Calculated properties

- calcite-type CdCO3: DFT (PBE) (remark: doubtful: it includes the strain energy of another functional's geometry) E_f -1.36 eV atom⁻¹; vs measured: formation enthalpy -747 kJ/mol (G0_1, 298 K)
- Hf2Te3S3 (Pm): PBE+D3(BJ) E_f -0.89 eV atom⁻¹